Rh(110) with one top-layer Rh atom replaced by H, H at the side of the vacancy, vacancy formation included
functional: RPBE on rescaled rev-vdW-DF2 geometries
remark: the same calculation in rev-vdW-DF2 missed its lab check on pure metals
defect formation energy of substitutional H at Rh site, referenced to gaseous ½ H2 and elemental solid Rh: 0.22 eV
segregation energy E_seg with respect to the same type of site at a depth of 5.2 Å (negative if this site is favoured): -1.31 eV